DFT results

| formula | symmetry | case | theory | energy of formation [eV/atom] | measured |
|---|---|---|---|---|---|
| monoclinic Ta5Si4 | P21/c | - | r²SCAN | -0.50 | - |
| PbBiVO5 | P-1 | - | r²SCAN | -1.94 | - |
| orthorhombic Gd2O2(CO3) | Pnma | - | r²SCAN | -3.01 | - |
| cubic TlSc3O6 | Ia-3 | - | r²SCAN | -3.04 | - |
| Cs2PdSn4 | Ccce | - | r2SCAN+rVV10 | -0.25 | - |
| tetragonal GdAg8CuHg14B8Se32 | P-4 | - | r2SCAN+rVV10 | -0.22 | - |
| InGa3Ge2S2 | C2 | - | r²SCAN | -0.36 | - |
| Cs2Cd3S4 | Ibam | - | r2SCAN+rVV10 | -1.05 | - |
| rhombohedral Ga2O3 | R-3m | - | r2SCAN+rVV10 | -1.98 | Ga2O3 (C2/m): formation enthalpy = -1089.8 kJ/mol (298 K) |
| rhombohedral Zr6Al6Sn2C9 | R-3m | spin polarization neglected | r2SCAN+rVV10 | -0.65 | - |
| trigonal Ho14Si3As13 | P-3m1 | - | r²SCAN | -1.60 | - |
| Ca7Mn16BeAs16 | Cm | - | r²SCAN | -0.81 | - |
| monoclinic TlGd4Al3Ta2O16 | Cc | - | r2SCAN+rVV10 | -3.39 | - |
| cubic Zn2P3N6 | I-43m | - | r²SCAN | -0.50 | - |
| rhombohedral Sc2Ti6WN9 | R3m | - | r²SCAN | -1.79 | - |
| monoclinic TlDyP2Se6 | P21 | - | r2SCAN+rVV10 | -0.76 | - |